{"compound": "BaAlV₂O₈ (barium aluminum vanadium oxide)", "space_group": "P3̄m1, no. 164", "method": "r2SCAN meta-GGA", "worst-axis ρ_0λ [×10⁻¹⁶ Ω m²]": 141, "spin polarization P of the electric current [%]": -100}
{"compound": "YSc₅Sb₆ (yttrium scandium antimonide)", "space_group": "C2/m, no. 12", "method": "r2SCAN+rVV10", "worst-axis ρ_0λ [×10⁻¹⁶ Ω m²]": 54.1}
{"compound": "intermetallic Ti₆ZnAl", "space_group": "P4/mmm, no. 123", "method": "r2SCAN meta-GGA", "worst-axis ρ_0λ [×10⁻¹⁶ Ω m²]": 18.6}
{"compound": "Cr₂As (chromium arsenide)", "space_group": "P6̄2m, no. 189", "method": "r2SCAN meta-GGA", "worst-axis ρ_0λ [×10⁻¹⁶ Ω m²]": 55.3, "spin polarization P of the electric current [%]": -41}
{"compound": "SrLaIrO6", "space_group": "P-31c", "method": "r2SCAN meta-GGA", "worst-axis ρ_0λ [×10⁻¹⁶ Ω m²]": 95.7, "spin polarization P of the electric current [%]": 100}
{"compound": "intermetallic MgPt₂Cu", "space_group": "Cmmm, no. 65", "method": "r2SCAN meta-GGA", "worst-axis ρ_0λ [×10⁻¹⁶ Ω m²]": 11.9}
{"compound": "Sc₆Rh₅Si (scandium rhodium silicide)", "space_group": "Cmmm, no. 65", "method": "r2SCAN meta-GGA", "worst-axis ρ_0λ [×10⁻¹⁶ Ω m²]": 19.8}
{"compound": "MnCo₂CuN (manganese cobalt copper nitride)", "space_group": "P4/mmm, no. 123", "method": "r2SCAN meta-GGA", "worst-axis ρ_0λ [×10⁻¹⁶ Ω m²]": 21.5, "spin polarization P of the electric current [%]": -5}
{"compound": "MgZrRh2", "space_group": "P4/mmm", "method": "r2SCAN meta-GGA", "worst-axis ρ_0λ [×10⁻¹⁶ Ω m²]": 29.5}
{"compound": "C₂SbSc₄Te", "space_group": "P6̄m2, no. 187", "method": "r2SCAN meta-GGA", "worst-axis ρ_0λ [×10⁻¹⁶ Ω m²]": 636}
{"compound": "intermetallic ScRh₂Al", "space_group": "P4/mmm, no. 123", "method": "r2SCAN meta-GGA", "worst-axis ρ_0λ [×10⁻¹⁶ Ω m²]": 43.2}
{"compound": "intermetallic YMg₂Rh", "space_group": "Cmcm, no. 63", "method": "r2SCAN meta-GGA", "worst-axis ρ_0λ [×10⁻¹⁶ Ω m²]": 19.8}
{"compound": "intermetallic La₈IrPt₂", "space_group": "C2/m, no. 12", "method": "r2SCAN meta-GGA", "worst-axis ρ_0λ [×10⁻¹⁶ Ω m²]": 31.2, "spin polarization P of the electric current [%]": 10}
{"compound": "Mn4GeSe8", "space_group": "R-3m", "method": "r2SCAN meta-GGA", "worst-axis ρ_0λ [×10⁻¹⁶ Ω m²]": 37.8, "spin polarization P of the electric current [%]": 98}
{"compound": "Y₅Te (yttrium telluride)", "space_group": "Cm, no. 8", "method": "r2SCAN meta-GGA", "worst-axis ρ_0λ [×10⁻¹⁶ Ω m²]": 96.5, "spin polarization P of the electric current [%]": 1}
{"compound": "SrPdAuSn2", "space_group": "P4/nmm", "method": "r2SCAN meta-GGA", "worst-axis ρ_0λ [×10⁻¹⁶ Ω m²]": 23.2}
{"compound": "intermetallic YHgTl", "space_group": "P3̄m1, no. 164", "method": "r2SCAN meta-GGA", "worst-axis ρ_0λ [×10⁻¹⁶ Ω m²]": 75.6}
{"compound": "FeCoP (iron cobalt phosphide)", "space_group": "P6̄2m, no. 189", "method": "r2SCAN meta-GGA", "worst-axis ρ_0λ [×10⁻¹⁶ Ω m²]": 28.7, "spin polarization P of the electric current [%]": 53}
{"compound": "CoIrSi", "space_group": "Pnma", "method": "r2SCAN meta-GGA", "worst-axis ρ_0λ [×10⁻¹⁶ Ω m²]": 18.2, "spin polarization P of the electric current [%]": 28}
{"compound": "Hf₄NiN₂ (hafnium nickel nitride)", "space_group": "Cmcm, no. 63", "method": "r2SCAN meta-GGA", "worst-axis ρ_0λ [×10⁻¹⁶ Ω m²]": 33.4}
{"compound": "intermetallic La₂MgCo₂", "space_group": "P4/mbm, no. 127", "method": "r2SCAN meta-GGA", "worst-axis ρ_0λ [×10⁻¹⁶ Ω m²]": 35.9}
{"compound": "intermetallic Sc₃Co₂", "space_group": "C2/m, no. 12", "method": "r2SCAN meta-GGA", "worst-axis ρ_0λ [×10⁻¹⁶ Ω m²]": 48.9}
{"compound": "intermetallic Ca₅AuSn₄", "space_group": "P4/mmm, no. 123", "method": "r2SCAN meta-GGA", "worst-axis ρ_0λ [×10⁻¹⁶ Ω m²]": 66.7}
{"compound": "intermetallic Pd₁₃Ag₃", "space_group": "Amm2, no. 38", "method": "r2SCAN meta-GGA", "worst-axis ρ_0λ [×10⁻¹⁶ Ω m²]": 11.2, "spin polarization P of the electric current [%]": 26}